| formula | case | theory | remark | binding energy Eb of the carbon 1s level with respect to the Fermi energy after calibration to one experimental line [eV] |
|---|---|---|---|---|
| uncovered (0001) face of ruthenium | C atom (in C8H10ORu; bonded to 3 H and C) of reacted RuCpEt(CO)2 (split into C8H10ORu (on Ru) and CO (on Ru)), adsorbed at an areal density of 0.99/nm² | RPBE ΔSCF on r²SCAN+rVV10 geometries | its lab check passed, but had no case like this; other products may be lower | 284.43 |